Simulation summary

Q: What does r2SCAN give for Bi4Re2O13 (space group #4)?
A: The electronic permittivity is 4.34.

Q: What does r2SCAN give for Na2TiO3 (space group #12)?
A: The electronic permittivity is 3.96, the lowest optical vibration at Γ is -56 cm⁻¹ and the highest vibration at Γ, with the longitudinal shift is 686 cm⁻¹.

Q: What does r2SCAN give for TlPbLaCl6 (space group #174)?
A: The electronic permittivity is 4.40.

Task: estimate the r2SCAN result for RuAsTe (space group #14).
Answer: electronic permittivity 18.07, lowest optical vibration at Γ 101 cm⁻¹ and top vibration frequency 317 cm⁻¹

Task: estimate the r2SCAN result for NaSnN (space group #186).
Answer: electronic permittivity 7.44, lowest optical vibration 20 cm⁻¹, highest vibration at Γ, with the longitudinal shift 540 cm⁻¹ and frequency of Na in step with its own copies 171 cm⁻¹

Task: estimate the r2SCAN result for TaBO4 (space group I41/amd).
Answer: electronic permittivity 4.78, lowest optical vibration at Γ 162 cm⁻¹, highest vibration at Γ, with the longitudinal shift 1164 cm⁻¹ and mean frequency of the polar vibrations 358 cm⁻¹

Q: What does r2SCAN give for K2MoO3F2 (space group #33)?
A: The electronic permittivity is 2.76, the lowest optical vibration at Γ is 34 cm⁻¹, the highest vibration at Γ, with the longitudinal shift is 939 cm⁻¹ and the mean frequency of the polar vibrations is 93 cm⁻¹.

Task: estimate the r2SCAN result for copper(I) dicyanamide (CuC2N3) (space group #63).
Answer: electronic permittivity 4.40